Within r²SCAN molecular dynamics, the recoil ejection of F from the surface of clean Si(100)-p(2×2) buckled-dimer surface after addition of 10.2 F atoms per nm² (outward normal impulse on an outermost fluorine atom bound to 1 surface silicon atom, recoil energy 6.874 eV, one trajectory in a 1.18 nm² simulation cell at 0 K) is found to have an outward normal displacement of F at t = 6.77 fs of 0.53 Å, an outward normal displacement of F at t = 15.04 fs of 1.06 Å, an outward normal displacement of F at t = 25.81 fs of 1.59 Å, an outward normal displacement of F at t = 37.34 fs of 2.02 Å and an outward normal displacement of F at t = 54.46 fs of 2.54 Å. Within r²SCAN molecular dynamics, the recoil ejection of F from the surface of fluorinated monoclinic ZrO2(001), with 7.5 bridging F per nm² (PKA: outermost F with 2 F–Zr bonds to the surface, E_PKA = 8.43 eV, direction: outward normal, cell: 1.07 nm², temperature: 0 K, one trajectory) (remark: the fragment may still share charge with the slab where its flight was stopped) is found to have an outward normal displacement of F at t = 56.61 fs of 3.56 Å.